Calculated properties

## NbScSr$_{2}$O$_{6}$ in P4/mcc, No. 124
GGA-PBEsol results
total energy with respect to the I4/m-ordered phase: 20.69 meV per atom